Compound & Symmetry & Theory & Quadrupole coupling of ¹²¹Sb [mm/s] \\
\hline
Rb$_{3}$Sb$_{2}$Br$_{9}$ & P$\bar{3}$m1, no. 164 & r²SCAN+rVV10 & 1.64 \\